Calculated properties

* undercoordinated As with one dangling bond, two bonds to Ga and one to Al near the interface of Al2O3-capped, As-terminated GaAs(001), 1.0 Å into the GaAs from interface 2, the lower As-terminated (001) face of GaAs against Al2O3, total charge 0, reaction: As-H + H2O → As-OH + H2: HISS + transition-state theory with a kT/h prefactor (remark: one path at one site in one model; more than one step, with one saddle converged; not checked against measurements) log10(kf/s⁻¹) with zero-point energy correction at 125 °C -23.6, log10(kf/s⁻¹) with zero-point energy correction at 400 °C -8.4, log10 of the ZPE-corrected reverse rate constant in s⁻¹ at 125 °C -26.3, log10 of the ZPE-corrected reverse rate constant in s⁻¹ at 400 °C -10.1
* O vacancy near the interface of a-SiO2 on ML MoS2, 8.0 Å into the amorphous SiO2 from interface 1, total charge 0, reaction: Si-Si + H2O → Si-OH + H-Si: r2SCAN+rVV10 + transition-state theory with a kT/h prefactor (remark: one path at one site in one model; may include a change elsewhere in the stack; not checked against measurements) log10(kf/s⁻¹) with zero-point energy correction at 125 °C 2.2, log10(kf/s⁻¹) with zero-point energy correction at 400 °C 6.8, log10 of the ZPE-corrected reverse rate constant in s⁻¹ at 125 °C -25.1, log10 of the ZPE-corrected reverse rate constant in s⁻¹ at 400 °C -9.3
* Si dangling bond back-bonded to three O atoms near the SiO2/Si(110) interface, 4.3 Å into the amorphous SiO2 from interface 2, total charge 0, reaction: Si-H + HF → Si-F + H2: r2SCAN+rVV10 + transition-state theory with a kT/h prefactor (remark: one path at one site in one model; the reactants have a lower arrangement; not checked against measurements) log10(kf/s⁻¹) with zero-point energy correction at 125 °C -1.2, log10(kf/s⁻¹) with zero-point energy correction at 400 °C 4.8
* Ge dangling bond back-bonded to three Ge atoms near the SiO2/Ge(001) interface, 1.1 Å into the Ge from interface 2, total charge 0, reaction: Ge• + H2O → Ge-OH + H: HSE06 + transition-state theory with a kT/h prefactor (remark: one path at one site in one model; the released atom ends up bonded, not free; a higher saddle may be missing; not checked against measurements) log10(kf/s⁻¹) with zero-point energy correction at 125 °C -8.8, log10(kf/s⁻¹) with zero-point energy correction at 400 °C 0.3, log10 of the ZPE-corrected reverse rate constant in s⁻¹ at 125 °C 5.0, log10 of the ZPE-corrected reverse rate constant in s⁻¹ at 400 °C 8.5
* Ga3≡N• dangling bond near the SiO2/polar GaN interfaces, 0.9 Å into the GaN from interface 2, the N face, (000-1), of GaN against SiO2, total charge 0, reaction: N-H + H′2 → N-H′ + HH′: HISS + transition-state theory with a kT/h prefactor (remark: one path at one site in one model; an end point may not be fully relaxed; not checked against measurements) log10(kf/s⁻¹) with zero-point energy correction at 125 °C -20.1, log10(kf/s⁻¹) with zero-point energy correction at 400 °C -6.4, log10 of the ZPE-corrected reverse rate constant in s⁻¹ at 125 °C -20.1, log10 of the ZPE-corrected reverse rate constant in s⁻¹ at 400 °C -6.4
* an In dangling bond (backed by two P and one O) near the interface of Al2O3 on In-terminated InP(001), 0.5 Å into the InP from interface 1, the upper cation-terminated (001) face of InP against Al2O3, total charge 0, reaction: In• + HCl → In-Cl + H: r2SCAN + transition-state theory with a kT/h prefactor (remark: one path at one site in one model; the released atom ends up bonded, not free; a higher saddle may be missing; not checked against measurements) log10(kf/s⁻¹) with zero-point energy correction at 125 °C 5.6, log10(kf/s⁻¹) with zero-point energy correction at 400 °C 8.8
* V_O defect in the interface region of a-La2O3 on a-SiO2, 1.2 Å into the amorphous SiO2 from interface 1, total charge 0, reaction: Si-Si + H2 → Si-H + H-Si: HSE06 + transition-state theory with a kT/h prefactor (remark: one path at one site in one model; may include a change elsewhere in the stack; not checked against measurements) log10(kf/s⁻¹) with zero-point energy correction at 125 °C -15.5, log10(kf/s⁻¹) with zero-point energy correction at 400 °C -3.6, log10 of the ZPE-corrected reverse rate constant in s⁻¹ at 125 °C -19.5, log10 of the ZPE-corrected reverse rate constant in s⁻¹ at 400 °C -6.0
* host O atom near the interface of a-HfO2 on a-InGaZnO4, 5.6 Å into the amorphous HfO2 from interface 2, total charge +1, reaction: O-H → H on another O, sought towards the channel's middle: r2SCAN + transition-state theory with a kT/h prefactor (remark: one path at one site in one model; not checked against measurements) log10(kf/s⁻¹) with zero-point energy correction at 125 °C 0.6, log10(kf/s⁻¹) with zero-point energy correction at 400 °C 5.9, log10 of the ZPE-corrected reverse rate constant in s⁻¹ at 125 °C -4.8, log10 of the ZPE-corrected reverse rate constant in s⁻¹ at 400 °C 2.7
* Si dangling bond with mixed back-bonding (two C, one N) near nitrided-SiO2-covered 4H-SiC(11-20), 0.6 Å into the 4H-SiC from interface 1, total charge 0, reaction: Si-H + NH3 → Si-NH2 + H2: HSE06 + transition-state theory with a kT/h prefactor (remark: one path at one site in one model; the bonds that change differ from those named; not checked against measurements) log10(kf/s⁻¹) with zero-point energy correction at 125 °C 2.3, log10(kf/s⁻¹) with zero-point energy correction at 400 °C 6.9, log10 of the ZPE-corrected reverse rate constant in s⁻¹ at 125 °C -7.3, log10 of the ZPE-corrected reverse rate constant in s⁻¹ at 400 °C 1.2
* O vacancy in the near-interface region of SiO2 on polar-face Al0.25Ga0.75N, 1.1 Å into the amorphous SiO2 from interface 2, the N face, (000-1), of Al0.25Ga0.75N against SiO2, total charge 0, reaction: Si-Si + a free H atom → Si• + H-Si, or a bridge of H: r2SCAN+rVV10 + transition-state theory with a kT/h prefactor (remark: one path at one site in one model; not checked against measurements) log10(kf/s⁻¹) with zero-point energy correction at 125 °C 6.7, log10(kf/s⁻¹) with zero-point energy correction at 400 °C 9.5, log10 of the ZPE-corrected reverse rate constant in s⁻¹ at 125 °C -6.3, log10 of the ZPE-corrected reverse rate constant in s⁻¹ at 400 °C 1.8
* threefold-coordinated Si atom bonded to one Ge, one O and one Si near the interface of SiO2 with Si0.5Ge0.5(001) pseudomorphically strained to Si, 0.7 Å into the Si0.5Ge0.5 from interface 2, total charge 0, reaction: Si-H + HF → Si-F + H2: r2SCAN+rVV10 + transition-state theory with a kT/h prefactor (remark: one path at one site in one model; not checked against measurements) log10(kf/s⁻¹) with zero-point energy correction at 125 °C -0.7, log10(kf/s⁻¹) with zero-point energy correction at 400 °C 5.1
* Si₂Ge≡Si• defect at the SiO2/Si0.75Ge0.25(110) interface, Si0.75Ge0.25 pseudomorphic to Si, 0.8 Å into the Si0.75Ge0.25 from interface 2, total charge 0, reaction: Si• + HF → Si-F + H: r2SCAN+rVV10 + transition-state theory with a kT/h prefactor (remark: one path at one site in one model; the released atom ends up bonded, not free; not checked against measurements) log10(kf/s⁻¹) with zero-point energy correction at 125 °C -1.1, log10(kf/s⁻¹) with zero-point energy correction at 400 °C 4.8, log10 of the ZPE-corrected reverse rate constant in s⁻¹ at 125 °C -2.3, log10 of the ZPE-corrected reverse rate constant in s⁻¹ at 400 °C 4.1
* a Si dangling bond (backed by two N and one O) near the interface of Si4O5N2 on Si(001), 1.9 Å into the amorphous Si4O5N2 from interface 1, total charge 0, reaction: Si• + H2S → Si-SH + H: r2SCAN + transition-state theory with a kT/h prefactor (remark: one path at one site in one model; not checked against measurements) log10(kf/s⁻¹) with zero-point energy correction at 125 °C 7.6, log10(kf/s⁻¹) with zero-point energy correction at 400 °C 10.0
* a Si dangling bond (backed by two Ge and one Si) near the interface of HfO2/SiO2 on Si0.75Ge0.25(001) strained to Si, 0.6 Å into the Si0.75Ge0.25 from interface 4, the lower (001) face of Si0.75Ge0.25 against SiO2, total charge 0, reaction: Si-H + H2O → Si-OH + H2: HSE06 + transition-state theory with a kT/h prefactor (remark: one path at one site in one model; not checked against measurements) log10(kf/s⁻¹) with zero-point energy correction at 125 °C -6.5, log10(kf/s⁻¹) with zero-point energy correction at 400 °C 1.7, log10 of the ZPE-corrected reverse rate constant in s⁻¹ at 125 °C -9.0, log10 of the ZPE-corrected reverse rate constant in s⁻¹ at 400 °C 0.2
* As DB with one Al, one Ga and one In back bond near the Al2O3/As-terminated In0.5Ga0.5As(001) interface, 1.0 Å into the In0.5Ga0.5As from interface 2, the lower As-terminated (001) face of In0.5Ga0.5As against Al2O3, total charge -1, reaction: As-H → bare As + H in a nearby bond: HSE06 + transition-state theory with a kT/h prefactor (remark: one path at one site in one model; the bonds that change differ from those named; not checked against measurements) log10(kf/s⁻¹) with zero-point energy correction at 125 °C 1.6, log10(kf/s⁻¹) with zero-point energy correction at 400 °C 6.4, log10 of the ZPE-corrected reverse rate constant in s⁻¹ at 125 °C 2.5, log10 of the ZPE-corrected reverse rate constant in s⁻¹ at 400 °C 7.0
* regular bond between Al and Sn near the interface of amorphous Al2O3 on (001) SnO, 0.7 Å into the SnO from interface 1, total charge 0, reaction: Al-Sn + HCl → Al-Cl + H-Sn: r2SCAN+rVV10 + transition-state theory with a kT/h prefactor (remark: one path at one site in one model; not checked against measurements) log10(kf/s⁻¹) with zero-point energy correction at 125 °C 0.1, log10(kf/s⁻¹) with zero-point energy correction at 400 °C 5.6, log10 of the ZPE-corrected reverse rate constant in s⁻¹ at 125 °C 5.1, log10 of the ZPE-corrected reverse rate constant in s⁻¹ at 400 °C 8.5
* a regular Si-Si bond near the interface of SiO2 on relaxed Si0.25Ge0.75(001), 0.7 Å into the Si0.25Ge0.75 from interface 2, total charge 0, reaction: Si-Si + HF → Si-F + H-Si: r2SCAN+rVV10 + transition-state theory with a kT/h prefactor (remark: one path at one site in one model; an end point may not be fully relaxed; not checked against measurements) log10(kf/s⁻¹) with zero-point energy correction at 125 °C -5.7, log10(kf/s⁻¹) with zero-point energy correction at 400 °C 2.1, log10 of the ZPE-corrected reverse rate constant in s⁻¹ at 125 °C -8.1, log10 of the ZPE-corrected reverse rate constant in s⁻¹ at 400 °C 0.7
* V_O defect in the interface region of a-ZrO2 on a-Al2O3, 0.9 Å into the amorphous Al2O3 from interface 1, total charge +2, reaction: H in the O vacancy + H on a nearby anion → the vacancy + H2: HISS + transition-state theory with a kT/h prefactor (remark: one path at one site in one model; an end point may not be fully relaxed; may include a change elsewhere in the stack; not checked against measurements) log10(kf/s⁻¹) with zero-point energy correction at 125 °C 3.2, log10(kf/s⁻¹) with zero-point energy correction at 400 °C 7.4
* regular Si-O bond near the interface of amorphous-SiO2-supported orthorhombic HfO2(100), 0.6 Å into the amorphous SiO2 from interface 1, total charge 0, reaction: among the atoms of Si-O + H2O, a step that breaks Hf-O, Hf-O and O-H and forms Hf-O and O-H: RPBE + transition-state theory with a kT/h prefactor (remark: one path at one site in one model; a more direct path may be much lower; not checked against measurements) log10(kf/s⁻¹) with zero-point energy correction at 125 °C -11.8, log10(kf/s⁻¹) with zero-point energy correction at 400 °C -1.5, log10 of the ZPE-corrected reverse rate constant in s⁻¹ at 125 °C 8.1, log10 of the ZPE-corrected reverse rate constant in s⁻¹ at 400 °C 10.3
* a Ge dangling bond (backed by two O and one Ge) near the interface of GeO2 on Ge(001) (model 2), 1.1 Å into the amorphous GeO2 from interface 1, total charge 0, reaction: Ge-H + HF → Ge-F + H2: r2SCAN + transition-state theory with a kT/h prefactor (remark: one path at one site in one model; not checked against measurements) log10(kf/s⁻¹) with zero-point energy correction at 125 °C -5.3, log10(kf/s⁻¹) with zero-point energy correction at 400 °C 2.4, log10 of the ZPE-corrected reverse rate constant in s⁻¹ at 125 °C -2.2, log10 of the ZPE-corrected reverse rate constant in s⁻¹ at 400 °C 4.2
* a Ge dangling bond (backed by two Ge and one O) near the interface of Al2O3 on Ge(001), 0.3 Å into the Ge from interface 2, the lower (001) face of Ge against Al2O3, total charge 0, reaction: Ge-H → bare Ge + H on a nearby anion: RPBE + transition-state theory with a kT/h prefactor (remark: one path at one site in one model; not checked against measurements) log10(kf/s⁻¹) with zero-point energy correction at 125 °C 8.7, log10(kf/s⁻¹) with zero-point energy correction at 400 °C 10.6